Calculated properties

The (101) surface of BaAl2Ge2 [I4/mmm] (12.1 Å film) was studied in DFT-LDA, where its E_vac − EF equals 4.1 eV.

Within r²SCAN, a Pd-for-Cu substitution (Pd_Cu) (site 2 of 5) in monoclinic Ag4 Cu5 [Cm, No. 8] (sublattice concentration 1/20) is found to have an a-axis length of 4.014 Å, a b-axis length of 3.997 Å, a lattice constant c of 16.01 Å, an average distance from the dopant site to its 13 nearest neighbors of 2.729 Å and a relative change in volume per atom of 0.744 %.

A neutral Sb vacancy in AlSbSe4 [C2/m] (36-atom cell) was studied in HSE06+D3(BJ), where its electronic density of states near the Fermi level (within about 0.4 eV) equals 0.152 states/eV per atom.

Within PBEsol+DMFT, Hf7TiC6N2 [Cm] is found to have a largest persistent d-electron local moment in the paramagnet of 0.045 Bohr magnetons and a max. instantaneous d moment of 1.490 Bohr magnetons.

Within r²SCAN, the (110) facet of monoclinic In8 Sn3 [C2/m, No. 12] (13.0 Å thick layer) is found to have a surface energy of 0.4 J m-2.

The (010) facet of orthorhombic Ge1 O8 Ti1 Zr2 [Cmmm, No. 65] (10.0 Å thick layer) was studied in r2SCAN+D3(BJ), where its E_vac − E_VBM equals 7.0 eV.

Within EAM (force field), the (11-20) facet of rhombohedral Co2 Ni3 Pt2 [R3m, No. 160] (6.5 Å thick layer) is found to have a surface energy of 2.4 J m-2.

Bi substituting for Cu (site 1 of 2) in Cu3SbS4 [Pmn21] (1 in 12) was studied in r2SCAN+rVV10, where its substitution energy equals 1.1 eV.

Within GGA-PBEsol, orthorhombic Ag2 F7 Sc1 Zn1 [Imm2, No. 44] is found to have an a-axis length of 7.420 Å, a b-axis length of 10.62 Å and a lattice constant c of 7.780 Å.

A neutral Fe-on-V antisite (site 2 of 3) in V6MoFe [P4/mmm] (32-atom cell, from the pure elements) was studied in r²SCAN, where its E_form equals -0.1 eV.

orthorhombic Cu3 La1 Pt1 Y3 [Pmm2, No. 25] was studied in r2SCAN+rVV10, where its computed E_gap equals 0.0 eV.

Within GGA-PBEsol, a neutral Al-on-As antisite (Al_As) in tetragonal Al1 As1 B4 N4 [I-4m2, No. 119] (50-atom host supercell) is found to have an electronic density of states near the Fermi level (within about 0.4 eV) of 0.123 states/eV per atom.

Within r²SCAN, V substituting for Sn in Ba3Sn2O7 [I4/mmm] (1 in 4) is found to have a total magnetization of the cell of 1 Bohr magnetons and a maximum site-projected spin moment of 0.833 Bohr magnetons.

A neutral Mg vacancy (site 3 of 3) in Mg2ZnO3 [Cmmm] (48-atom cell) was studied in GGA-PBEsol, where its computed HOMO-LUMO energy gap ΔEHL equals 0.000 eV.

An ultrathin sheet of triclinic F2 O3 Te2 [P-1, No. 2] (1L) was studied in DFT-LDA, where its E_vac − E_VBM equals 7.6 eV.

Within r²SCAN, an In-for-Pd substitution (In_Pd) in tetragonal Al6 Ca1 Pd1 [P4/mmm, No. 123] (sublattice concentration 1/4) is found to have a substitution energy of 2.9 eV.